Computed values

When In3GaPAs3 (space group P3m1) (under biaxial strain of +1.5% in the (0001) plane) is calculated with HSE06, the calculated smallest direct gap is 0.486 eV. When Ni5CuIn4 (space group P4/mmm) is calculated with MACE-MPA-0 (machine-learned potential), the bulk modulus is 125 GPa. When MgHg2Zn3Te6 (space group Pmm2) (at 3 GPa) is calculated with HLE17, the mean electron effective mass is 0.12 m_e. We ran mBEEF on MnCr4Ir4 (space group Imm2) (remark: not the ground state; doubtful: it includes the strain energy of another functional's geometry) and found that its formation energy is 0.1 eV/atom.